clean (110) surface of RuAl, surface Ru atom (bonded to H, 6 Al and 4 Ru; 0.1 Å above the adsorbate-free surface's top heavy atom; one of 2 alike) beside intact adsorbed SiMe3(NHSiMe3), adsorbate coverage of 1.00 per nm²
functional: r²SCAN+rVV10
remark: at best metastable, as a reacted form is lower
d_Ru-H: 2.05 angstrom
min. Ru-Al bond distance: 2.57 angstrom
longest Ru–Al bond length: 2.60 angstrom
length of the shortest ruthenium–ruthenium bond: 2.98 angstrom
upper end of the Ru–Ru bond-length range: 3.01 angstrom